We ran HSE06 on a H–O defect pair (Hᵢ–Oᵢ) in 4H-silicon carbide in P6₃mc, hexagonal (remark: shallow levels aren't counted) and found that its highest stable charge is 1 e and its lowest stable charge is -1 e.
We ran r2SCAN on a monoclinic CeCoGa(201̄) slab in C2/m, monoclinic (outermost layer Ce, subsurface Ga) and found that its outer atoms move out from slab middle (Ce) is -0.06 Å.
When Al incorporated on the Zn sublattice in monoclinic Zn₂Si₂AsP₃ in C2, monoclinic (in the growth that favours it most) is calculated with r2SCAN with HSE06 band edges, the formation energy with Fermi level in mid gap is 0.27 eV.
When a random alloy of BiFe0.75Al0.25O3 in R3c is calculated with HSE06, the computed band gap is 3.39 eV.
We ran r2SCAN on the (100) surface of MnCo3Ga4 in P4/mmm (ending in half a plane of Ga over MnCo3) and found that its work function is 4.43 eV.
When a triclinic C₁₀H₈CoN₆O₄S₂(011) slab in P1̄, triclinic (outermost layer a half layer of S, subsurface a half layer of CN, a half layer of Co, a half layer of CN, a half layer of S and HO) is calculated with r2SCAN+rVV10, the outer atoms move out from slab middle (S) is -0.42 Å.
We ran r2SCAN with HSE06 band edges on Ca vacancy in antiperovskite Ca3BiN in Pm-3m and found that its transition level above valence band (0/-1) is 0.01 eV, its transition level below conduction band (0/-1) is 1.04 eV, its transition level above valence band (-1/-2) is 0.03 eV and its transition level below conduction band (-1/-2) is 1.03 eV.
When HfTi3O8 in P-1 is calculated with r2SCAN, the energy above hull is 50 meV/atom, the cohesive energy is 6.99 eV/atom, the density is 6.09 g/cm³ and the formation energy with spin-orbit coupling is -3.394 eV/atom.
When a tetragonal Cu₂BeSiTe₄(101) slab in I4̄2m, tetragonal (outermost layer a half layer of Be, subsurface Te, from the bulk band edges) is calculated with r2SCAN+rVV10, the ionization potential is 4.79 eV.
When the (10-3) surface of C14H10Li2O6 in P21/c (ending in H (out of C2H2O) over H (out of C2H2), C (out of C2H2O4), half a plane of C2H2, C, O (out of C2H2O), LiC, C2H2 (out of C2H2O), C4H4O4 (out of C6H6O4), C, C2HO (out of C2H2O) and LiC, from the bulk band edges) is calculated with HSE06, the ionization potential is 5.48 eV.
We ran r2SCAN+rVV10 on rhombohedral Bi₂MnTe₄ (manganese bismuth telluride) in R3̄m, rhombohedral and found that its energy of formation is -0.34 eV per atom.
We ran r2SCAN with HSE06 band edges on a K self-interstitial in tetragonal K₂SrP₄O₁₂ in I4̄, tetragonal (remark: further charges may be stable) and found that its unpaired electrons (charge +1) is 0.00 and its unpaired electrons (charge 0) is 1.
We ran r2SCAN on an orthorhombic BaAg₂TiS₄(010) slab in I222, orthorhombic (outermost layer 2 S, subsurface BaAg₂Ti) and found that its tensile surface stress averaged over directions is 0.8 N/m.
We ran DD-RSH-CAM on a missing N atom in orthorhombic Mg₂SnGeN₄ in Pmn2₁, orthorhombic (site 2a at 0 0.36 0.11) (remark: further charges may be stable) and found that its transition level above valence band (+3/+1) is 0.91 eV, its transition level below conduction band (+3/+1) is 2.38 eV, its transition level above valence band (+1/0) is 2.94 eV and its transition level below conduction band (+1/0) is 0.35 eV.
When C6H5O7PSSn2 in P-1 is calculated with r2SCAN+rVV10, the layer ionisation energy is 6.41 eV, the layer electron affinity is 2.51 eV, the layer thickness between outermost nuclei is 4.09 Å, the layer spacing in the crystal is 5.34 Å and the shortest contact between layers is 2.63 Å.
When a H interstitial defect in orthorhombic Sr₂SnS₄ in Ama2, orthorhombic is calculated with r2SCAN+rVV10 with HSE06 band edges, the transition level above valence band (+1/-1) is 2.44 eV and the transition level below conduction band (+1/-1) is 1.17 eV.